DFT results

- Bi3SbSeTe5 (P1): PBE+D3(BJ) a-axis lattice constant 4.316 Å, cell length b 7.467 Å, lattice constant c 10.39 Å
- GeSi3O8 (Pmmm), neutral Si vacancy (site 2 of 3), 36-atom cell, from the pure elements: PW91 (remark: doubtful: it includes the strain energy of another functional's geometry) formation enthalpy 13.45 eV
- Cu4Zn (I4/m), Zn-site Au, 16.7% Au doping: PBE electronic DOS in a window of about ±0.4 eV centered on the Fermi energy 0.313 states/eV per atom
- rutile CrO2 (P42/mnm), neutral H interstitial, 24-atom cell: r2SCAN largest displacement magnitude among host-lattice atoms 0.240 Å
- In4Sb3As (P-43m), neutral As vacancy, 32-atom cell: PBE (remark: doubtful) net spin magnetic moment per cell 0.495 Bohr magnetons, largest local magnetic moment (spin contribution) 0.028 Bohr magnetons
- BN, sheet: PBEsol electron affinity χ 1.29 eV
- VRh2Sn (I4/mmm), (1 0 0) face, d_slab = 8.0 Å: r2SCAN (remark: doubtful) work function 4.28 eV
- TiCrO4 (Pmn21), (1 0 0) face, d_slab = 5.8 Å: WC (remark: doubtful: it includes the strain energy of another functional's geometry) surface formation energy 1.16 J m-2
- AcH2 (Fm-3m), (1 1 1) face, d_slab = 6.7 Å: r2SCAN+rVV10 (remark: doubtful: it includes the strain energy of another functional's geometry) surface formation energy 0.77 J m-2
- HfTiO4 (P21/m), neutral Hf monovacancy, 24-site supercell: PBEsol calculated largest Eg near the Fermi energy 2.306 eV, calculated occupied-unoccupied gap 2.306 eV; vs measured: HfTiO4 (orthorhombic, Pbcn): optical gap = 3.42 eV (film, annealed, indirect allowed transition, XPS Hf:Ti 0.38:0.62, optical absorption)
- Ga4TeSeS2, 2D form: r2SCAN nearest-neighbor distance averaged over all atoms 2.400 Å, separation of the outermost nuclei along the surface normal 5.311 Å, a-axis lattice constant 7.517 Å, cell length b 7.520 Å, mean bond length at the Se site for 3-fold coordination 2.466 Å, mean bond length at the Te site for 3-fold coordination 2.631 Å
- SnGe6Pb (P3m1), In substituting for Ge (site 4 of 6), 1 in 24: PBEsol (remark: doubtful: it includes the strain energy of another functional's geometry) substitutional energy 0.11 eV
- fluorite-type Al2Cu, neutral Cu monovacancy, Al-rich case, periodic cell with 24 atoms: PBEsol formation enthalpy 1.14 eV
- Y2GaAlN4 (Cm), (0 1 0) face, d_slab = 3.5 Å: r2SCAN valence band maximum below the vacuum level 3.84 eV
- B27 TiSi, (0 0 1) face, d_slab = 7.4 Å: PBE (remark: doubtful: it includes the strain energy of another functional's geometry) surface formation energy 2.52 J m-2
- W2GeSi (P-6m2), (11-20) surface, 4.7 Å film: PBE (remark: doubtful: it includes the strain energy of another functional's geometry) surface formation energy 1.93 J m-2